First-principles data

According to PET-MAD-S 1.6+D3(BJ) (machine-learned potential), RbNaH2 in P4/mmm has a cell volume per atom of 20.8 Å^3/atom.